- clean Cu(110), recoil ejection of Cu from the surface, one run with a 10.89 eV kick on the outermost Cu, bonded to the surface by 7 Cu-Cu bonds, 50° from the outward normal at a random open azimuth, 0.72 nm² surface cell at 0 K: r2SCAN molecular dynamics (remark: may be off, as the trajectory didn't conserve energy well) rise of the Cu (at 13.96 fs) 0.51 Å, rise of the Cu (at 28.53 fs) 1.03 Å, rise of the Cu (at 43.4 fs) 1.52 Å, rise of the Cu (at 60.38 fs) 2.03 Å, rise of the Cu (at 79.55 fs) 2.53 Å, rise of the Cu (at 103.18 fs) 3.03 Å